DFT results

[PBEsol+DMFT] delafossite cuprous aluminate (R3̄m), uniaxial [11̄00] strain of +1%: long-time d-shell moment in the paramagnet (maximum over sites) = 0.007 Bohr magnetons, max. d-shell μ_inst = 0.364 Bohr magnetons
[PBEsol+DMFT] V6CO2 (P-31m): long-time d-shell moment in the paramagnet (maximum over sites) = 0.237 Bohr magnetons, max. d-shell μ_inst = 1.856 Bohr magnetons, m*/m_band = 1.372
[PBEsol+DMFT] trigonal V₆O (P3̄1m), in the Fe₆O lattice: long-time d-shell moment in the paramagnet (maximum over sites) = 0.273 Bohr magnetons, max. d-shell μ_inst = 1.899 Bohr magnetons, m*/m_band = 1.363
[PBEsol+DMFT] monoclinic Fe₇Hf₂ (C2/m): long-time d-shell moment in the paramagnet (maximum over sites) = 1.522 Bohr magnetons, max. d-shell μ_inst = 2.252 Bohr magnetons, m*/m_band = 2.949
[PBEsol+DMFT] orthorhombic TiPtCo₂Ge (Amm2), external pressure of 6 GPa: long-time d-shell moment in the paramagnet (maximum over sites) = 0.581 Bohr magnetons, max. d-shell μ_inst = 1.598 Bohr magnetons, m*/m_band = 1.949
[PBEsol+DMFT] trigonal MnS₂ (manganese disulfide) (P3̄m1), (0001) biaxial strain, ε_∥ = +3.6%, ε_⊥ = 0: long-time d-shell moment in the paramagnet (maximum over sites) = 2.983 Bohr magnetons, max. d-shell μ_inst = 3.244 Bohr magnetons
[PBEsol+DMFT] trigonal VTi₂SSe₅ (P3m1): long-time d-shell moment in the paramagnet (maximum over sites) = 0.960 Bohr magnetons, max. d-shell μ_inst = 2.021 Bohr magnetons, m*/m_band = 1.812
[PBEsol+DMFT] tetragonal Cd₅TiSc₄ (P4/mmm): long-time d-shell moment in the paramagnet (maximum over sites) = 0.799 Bohr magnetons, max. d-shell μ_inst = 1.911 Bohr magnetons, m*/m_band = 1.219
[PBEsol+DMFT] chromium gallium carbide MAX phase (P6₃/mmc): long-time d-shell moment in the paramagnet (maximum over sites) = 0.371 Bohr magnetons, max. d-shell μ_inst = 1.947 Bohr magnetons, m*/m_band = 1.350
[PBEsol+DMFT] cubic BiNiO₃ (bismuth nickelate) (Pm3̄m): long-time d-shell moment in the paramagnet (maximum over sites) = 0.500 Bohr magnetons, max. d-shell μ_inst = 1.318 Bohr magnetons, m*/m_band = 2.575
[PBEsol+DMFT] FeIrPt6 (I4/mmm), +2% biaxial strain in the (001) plane: long-time d-shell moment in the paramagnet (maximum over sites) = 2.802 Bohr magnetons, max. d-shell μ_inst = 2.974 Bohr magnetons
[PBEsol+DMFT] FeRh6Pd (Pmm2) (remark: not the ground state): long-time d-shell moment in the paramagnet (maximum over sites) = 2.716 Bohr magnetons, max. d-shell μ_inst = 2.923 Bohr magnetons